Simulation summary

Formula & Symmetry & System & Theory & Remark & Result \\
\hline
tetragonal RbLiZnTe₂ & I4̄m2, tetragonal & constrained to the KLiZnTe₂ lattice & DFT (r2SCAN) & doubtful & hole mass (harmonic mean over directions) 0.828 m_e \\
trigonal CaSn₂S₃ & P3̄m1, trigonal & - & DFT (r2SCAN) & - & hole mass (harmonic mean over directions) 0.206 m_e; shear modulus (Hill average) 33.96 GPa; Young's modulus (Hill average) 85.63 GPa; elastic constant C11 100.5 GPa; elastic constant C12 32.40 GPa \\
trigonal MgCd₂Te₃ & P3m1, trigonal & - & WC & - & hole mass (harmonic mean over directions) 0.215 m_e \\
trigonal BaHfSb₂O₈ & P3̄m1, trigonal & - & LMBJ & doubtful & hole mass (harmonic mean over directions) 3.550 m_e \\